| Compound | Symmetry | Theory | Result |
|---|---|---|---|
| GaAuNb | P21/m | r²SCAN | Nb-4d N(E_F) per eV per Nb atom 0.55; Au-5d N(E_F) per eV per Au atom 0.096; Ga-4s N(E_F) per eV per Ga atom 0.037; Ga-4p N(E_F) per eV per Ga atom 0.25 |
| SnSc3Se2 | Immm | r²SCAN | Sc-3d N(E_F) per eV per Sc atom 0.62; Sn-5s N(E_F) per eV per Sn atom 0.004; Sn-5p N(E_F) per eV per Sn atom 0.16; Se-4p N(E_F) per eV per Se atom 0.051 |
| Ca2MgPd3Ge4 | P-4m2 | r²SCAN | Ca-3d N(E_F) per eV per Ca atom 0.32; Pd-4d N(E_F) per eV per Pd atom 0.30; Ge-4s N(E_F) per eV per Ge atom 0.067; Ge-4p N(E_F) per eV per Ge atom 0.59 |
| Ni2MgLaGe2 | P-3m1 | r²SCAN | La-5d N(E_F) per eV per La atom 0.88; La-4f N(E_F) per eV per La atom 0.094; Ni-3d N(E_F) per eV per Ni atom 0.72; Ge-4s N(E_F) per eV per Ge atom 0.023; Ge-4p N(E_F) per eV per Ge atom 0.54 |
| Zn2AgMn | P4/mmm | r²SCAN | Mn-3d N(E_F) per eV per Mn atom 0.51; Ag-4d N(E_F) per eV per Ag atom 0.036; Zn-3d N(E_F) per eV per Zn atom 0.008 |
| Ac2Al2Ge | Cmcm | r²SCAN | Ac-6d N(E_F) per eV per Ac atom 0.65; Ac-5f N(E_F) per eV per Ac atom 0.069; Al-3p N(E_F) per eV per Al atom 0.28; Ge-4s N(E_F) per eV per Ge atom 0.007; Ge-4p N(E_F) per eV per Ge atom 0.11 |
| GdOs2Al2B | P4/mmm | r²SCAN | Gd-5d N(E_F) per eV per Gd atom 0.44; Gd-4f N(E_F) per eV per Gd atom 0.039; Os-5d N(E_F) per eV per Os atom 0.50; Al-3p N(E_F) per eV per Al atom 0.19; B-2p N(E_F) per eV per B atom 0.050 |
| AgCuYLa | F-43m | r²SCAN | La-5d N(E_F) per eV per La atom 0.87; La-4f N(E_F) per eV per La atom 0.11; Y-4d N(E_F) per eV per Y atom 0.84; Cu-3d N(E_F) per eV per Cu atom 0.096; Ag-4d N(E_F) per eV per Ag atom 0.064 |
| SnAu4Mg5 | P4/mmm | r²SCAN | Au-5d N(E_F) per eV per Au atom 0.044; Sn-5s N(E_F) per eV per Sn atom 0.089; Sn-5p N(E_F) per eV per Sn atom 0.47 |
| Y3Mg3Ag2Zn | P-62m | r²SCAN | Y-4d N(E_F) per eV per Y atom 1.19; Ag-4d N(E_F) per eV per Ag atom 0.045; Zn-3d N(E_F) per eV per Zn atom 0.006 |
| Ru5CoMn6 | Immm | r²SCAN | Mn-3d N(E_F) per eV per Mn atom 0.30; Co-3d N(E_F) per eV per Co atom 0.35; Ru-4d N(E_F) per eV per Ru atom 0.70 |
| MnNi4Zn5 | P4/mmm | r²SCAN | Mn-3d N(E_F) per eV per Mn atom 0.81; Ni-3d N(E_F) per eV per Ni atom 0.38; Zn-3d N(E_F) per eV per Zn atom 0.011 |